Computed values

crystal  symmetry  system  functional  remark  a_iso(¹⁴N) [MHz]  axial part b of the ¹⁴N hyperfine interaction (A∥ = a_iso + 2b) [MHz]  ¹⁴N NQCC [MHz]  site spin magnetisation (Voronoi-cell integration) [electrons]
wurtzite GaN  P63mc  Li on Ga's site next to P on N's site, charge +1, spin 1/2, about C1 symmetry, nucleus: N with 1 Li at 1.88 Å and 3 Ga at 1.89 to 1.91 Å, 2.94 Å from the atom with the most spin, mean of 2 alike  PBEsol on HSE06 geometries  this charge is never the stable one  10.7  4.44  -1.55  0.092